Computed values

PW6B95-D3(BJ)//ωB97X-D3(BJ) run on homogeneous gas-phase protolytic reaction between BBr3 and CH3C(O)OH producing BBr2OC(CH3)(O) and HBr (remark: the same calculation in ωB97M-V missed its lab check on activation energies) finished: enthalpic barrier at 298 K from infinitely separated reactants along the singlet reaction path = -22.3 kJ mol⁻¹
ωB97M-V//ωB97X-D3(BJ) run on the gas-phase abstraction Al(CH3)2Cl + NH2 → Al(CH2)(CH3)Cl + NH3 (remark: this method missed its lab check on activation energies; the saddle lies below the separated products) finished: 298 K activation enthalpy for the doublet channel measured from the separated-reactant asymptote = -33.4 kJ mol⁻¹
PBE0-D3(BJ)//ωB97X-D3(BJ) run on gas-phase ligand exchange RhCl3 + Si(CH3)3(N(CH3)2) → Rh(N(CH3)2)Cl2 + SiCl(CH3)3 (remark: not checked against measurements; a ground state's spin is unsure) finished: enthalpy barrier at 298 K with respect to the free reactants on the triplet potential energy surface = -56.5 kJ mol⁻¹
PW6B95-D3(BJ)//ωB97X-D3(BJ) run on gas-phase ligand exchange MoHCp(CO)3 + Zn(C2H5)2 → Mo(C2H5)Cp(CO)3 + ZnH(C2H5) (remark: not checked against measurements; a lower saddle may exist) finished: enthalpic barrier at 298 K from infinitely separated reactants along the singlet reaction path = 171.2 kJ mol⁻¹
r²SCAN-D4//ωB97X-D3(BJ) run on silyl-transfer reaction CoCl2 + SiH2Cl2 → Co(SiHCl2)Cl + HCl in the gas phase (remark: not checked against measurements) finished: enthalpy of activation at 298 K relative to the separated reactants on the quartet path = 134.5 kJ mol⁻¹
r²SCAN-D4//ωB97X-D3(BJ) run on homogeneous gas-phase protolytic reaction between BBr3 and HN(CH3)2 producing BBr2N(CH3)2 and HBr (remark: the same calculation in ωB97M-V missed its lab check on activation energies) finished: enthalpic barrier at 298 K from infinitely separated reactants along the singlet reaction path = -34.8 kJ mol⁻¹
ωB97M-V//ωB97X-D3(BJ) run on the gas-phase silylation Ti(CH3)Cl3 + SiH2Cl2 → Ti(SiHCl2)(CH3)Cl2 + HCl (remark: not checked against measurements) finished: enthalpic barrier at 298 K from infinitely separated reactants along the singlet reaction path = 189.3 kJ mol⁻¹
ωB97M-V//ωB97X-D3(BJ) run on the gas-phase silylation MoH2(EtCp)2 + SiH4 → MoH2(EtCp)(SiH3) + EtCpH, EtCpH: 1-ethylcyclopentadiene (remark: not checked against measurements; the saddle lies below the separated products; part of the path wasn't followed, so the barrier may be higher) finished: enthalpic barrier at 298 K from infinitely separated reactants along the singlet reaction path = 174.0 kJ mol⁻¹